Q: What does r2SCAN+rVV10 give for the reaction SiH3(NiPr2) → SiH3* + NiPr2* (dissociative adsorption) on bare GaAs(110) surface (surface cell area 1.35 nm²)?
A: The ZPE(TS) − ZPE(adsorbed state) is -0.03 eV, the ZPE contribution to the saddle-point energy relative to the separated reactants is -0.02 eV, the ZPE(adsorbed state before reaction) − ZPE(separated reactants) is 0.01 eV and the ΔZPE of reaction (separated reactants → product) is -0.04 eV.

Q: What does r2SCAN+rVV10//rev-vdW-DF2 give for the reaction TiCl4* + SiCl3* → TiCl3* + SiCl4* on Si/Ti-terminated C54-TiSi2(131) (axes a < b < c) (remark: the same calculation in rev-vdW-DF2 missed its lab check; further bonds break past the saddle)?
A: The activation energy Ea (reference: reactants adsorbed separately) is 1.52 eV.